{"formula": "RhTa", "sg": "P4/nmm, No. 129", "case": "neutral V_Ta defect, 32-atom supercell, Rh-rich conditions", "xc": "MACE-MPA-0 (machine-learned potential)", "E_form [eV]": 2.18}
{"formula": "SnTiS4", "sg": "P3m1, No. 156", "case": "neutral V_Sn defect (site 1 of 2), 36-atom cell, chemical potentials of the pure elements", "xc": "r2SCAN+D3(BJ)", "E_form [eV]": 6.38}
{"formula": "Cd4S3Te", "sg": "P-4m2", "case": "neutral S vacancy (site 1 of 2), 32-atom cell, from the pure elements", "xc": "DFT-HSE06", "remark": "doubtful: it includes the strain energy of another functional's geometry", "E_form [eV]": 3.00}
{"formula": "IrBa8O2", "sg": "P-1, No. 2", "case": "neutral O_i defect, 33-atom cell, chemical potentials of the pure elements", "xc": "r2SCAN+D3(BJ)-ATM", "E_form [eV]": -5.06}
{"formula": "Sn2Sc6N", "sg": "Fm-3m, No. 225", "case": "neutral Sn_i defect, 36-atom cell, chemical potentials of the pure elements", "xc": "DFT-HSE06", "remark": "doubtful: it includes the strain energy of another functional's geometry", "E_form [eV]": 2.29}
{"formula": "InAg4Sc5", "sg": "P4/mmm, No. 123", "case": "neutral V_Sc defect (site 3 of 3), 40-atom cell, chemical potentials of the pure elements", "xc": "PET-OMat-S (machine-learned potential)", "E_form [eV]": 1.42}
{"formula": "Pb8S5Se3", "sg": "Pmm2, No. 25", "case": "neutral V_Se defect (site 1 of 3), 32-atom cell, chemical potentials of the pure elements", "xc": "DFT-HSE06", "remark": "doubtful: it includes the strain energy of another functional's geometry", "E_form [eV]": 2.40}
{"formula": "Al2GaInP4", "sg": "I-4, No. 82", "case": "neutral P_i defect, 32-atom cell, chemical potentials of the pure elements", "xc": "DFT-PBEsol", "E_form [eV]": 3.06}
{"formula": "Cu2YCa2", "sg": "P4/mbm, No. 127", "case": "neutral V_Y defect, 30-atom cell, chemical potentials of the pure elements", "xc": "vdW-DF-C09", "remark": "doubtful: it includes the strain energy of another functional's geometry", "E_form [eV]": 1.52}
{"formula": "GaNi5Se8", "sg": "I-4m2, No. 119", "case": "neutral V_Ni defect (6-fold site), 28-atom cell, chemical potentials of the pure elements", "xc": "DFT (LDA)", "remark": "doubtful: it includes the strain energy of another functional's geometry", "E_form [eV]": 1.61}
{"formula": "PtRhYSi2", "sg": "P4/nmm, No. 129", "case": "neutral V_Y defect, 40-atom cell, chemical potentials of the pure elements", "xc": "PET-OMat-S (machine-learned potential)", "E_form [eV]": 3.98}
{"formula": "ZrHf2S2Se4", "case": "neutral S_Se defect (next to 2 Hf and 1 Zr) in a sheet, 27-atom cell, chemical potentials of the pure elements", "xc": "DFT-PBEsol", "E_form [eV]": -0.40}
{"formula": "AlIn6As2Sb5", "sg": "Cm, No. 8", "case": "neutral In_Sb defect (site 1 of 5), 42-atom cell, chemical potentials of the pure elements", "xc": "DFT-PBEsol", "remark": "doubtful: it relaxed to a cell whose proportions differ from the given one's by over 8%", "E_form [eV]": 1.39}
{"formula": "AlNi4Ge", "sg": "Pmc2_1, No. 26", "case": "neutral V_Ge defect, 24-atom cell, chemical potentials of the pure elements", "xc": "DFT-HSE06", "remark": "doubtful: it includes the strain energy of another functional's geometry", "E_form [eV]": 3.13}
{"formula": "Al2Ti6O", "sg": "Fm-3m, No. 225", "case": "neutral V_O defect, 36-atom cell, chemical potentials of the pure elements", "xc": "DFT-HSE06", "remark": "doubtful: it includes the strain energy of another functional's geometry", "E_form [eV]": 6.08}
{"formula": "VMg6CaO8", "sg": "P4/mmm, No. 123", "case": "neutral Va_O defect (next to 5 Mg and 1 V), 32-atom cell, chemical potentials of the pure elements", "xc": "DFT-PBEsol", "E_form [eV]": 6.20}
{"formula": "SnHgAs2", "sg": "I-42d, No. 122", "case": "neutral As_Hg defect, 32-atom cell, chemical potentials of the pure elements", "xc": "PET-MAD-S 1.6 (machine-learned potential)", "E_form [eV]": 1.15}
{"formula": "Zr3RuZn2", "sg": "P-3m1", "case": "neutral B interstitial, 36-atom cell, from the pure elements", "xc": "vdW-DF2", "remark": "doubtful: it includes the strain energy of another functional's geometry", "E_form [eV]": 0.69}
{"formula": "In3Cs", "sg": "F222, No. 22", "case": "neutral V_Cs defect (16-fold site), 24-atom supercell, In-rich conditions", "xc": "r2SCAN+SOC", "remark": "doubtful: it includes the strain energy of another functional's geometry", "E_form [eV]": 0.15}
{"formula": "Hg3Cd4Te7", "sg": "P1, No. 1", "case": "neutral Cd_Hg defect (site 3 of 3), 28-atom cell, chemical potentials of the pure elements", "xc": "DFT-HSE06", "remark": "doubtful: it includes the strain energy of another functional's geometry", "E_form [eV]": -0.62}
{"formula": "InAu6Hf", "sg": "C2/m, No. 12", "case": "neutral Au_In defect, 32-atom cell, chemical potentials of the pure elements", "xc": "PET-OMat-S (machine-learned potential)", "E_form [eV]": 0.39}
{"formula": "InLa2CaO", "sg": "P4/mmm, No. 123", "case": "neutral Ca_La defect, 30-atom cell, chemical potentials of the pure elements", "xc": "DFT-HSE06", "remark": "doubtful: it includes the strain energy of another functional's geometry", "E_form [eV]": 0.08}
{"formula": "CuSiF6", "sg": "P-1", "case": "neutral F vacancy (site 1 of 3), 32-atom cell, from the pure elements", "xc": "DFT-PBEsol", "remark": "doubtful", "E_form [eV]": 2.61}
{"formula": "ZnAl2Se4 (zinc aluminum selenide)", "sg": "P-42m, No. 111", "case": "neutral Se_i defect, 56-atom cell, chemical potentials of the pure elements", "xc": "DFT-PBEsol", "E_form [eV]": 1.92}